{"compound": "wurtzite-type Al₀.₆₇Sc₀.₃₃N(0001) capacitor with Ti-terminated TiN(111) electrodes at zero bias", "system": "8 cation planes thick, ordered alloy with zigzag chains of the rarer cation, rock-salt TiN strained to fit the film, single domain, with 1/3 F added for each outermost cation at its top interface, polarized toward the top interface", "method": "r2SCAN+rVV10", "remark": "not checked against measurements; the electrode is strained by up to 5.6%", "out-of-plane electric field in the film (negative when opposite to the polarization) [MV/cm]": 4.0}
{"compound": "a shorted capacitor of wurtzite Al0.67Sc0.33N (0001) between Mo(110) electrodes", "system": "8 cation planes thick, ordered alloy with zigzag chains of the rarer cation, bcc Mo strained to fit the film, single domain, with Y in place of all the outermost cations at its top interface, polarized toward the top interface", "method": "RPBE on r2SCAN+rVV10 geometries", "remark": "not checked against measurements; an interface reacted", "out-of-plane electric field in the film (negative when opposite to the polarization) [MV/cm]": 3.5}
{"compound": "ferroelectric o-phase (Pca21) Hf₀.₅Zr₀.₅O₂ (001) layer between two grounded Ti-terminated TiN (111) contacts", "system": "8 cation planes thick, ordered alloy, rock-salt TiN strained to fit the film, abrupt single-domain model, polarization counted from cubic fluorite, with Y in place of all the outermost cations and 1/2 O removed for each outermost cation at its top interface, polarized away from the top interface", "method": "RPBE on r2SCAN+rVV10 geometries", "remark": "not checked against measurements; the film became distorted at an interface", "out-of-plane electric field in the film (negative when opposite to the polarization) [MV/cm]": -7.9}
{"compound": "ferroelectric o-phase (Pca21) Hf₀.₅Zr₀.₅O₂ (001) layer between two grounded Mo (110) contacts", "system": "8 cation layers thick, ordered cation sublattice, bcc Mo matched to the film's in-plane cell, single-domain model with abrupt interfaces, polarization taken relative to cubic fluorite, Ru-substituted first electrode plane at the top interface, polarization pointing away from that interface", "method": "PBEsol on r2SCAN+rVV10 geometries", "remark": "not checked against measurements", "out-of-plane electric field in the film (negative when opposite to the polarization) [MV/cm]": -1.9}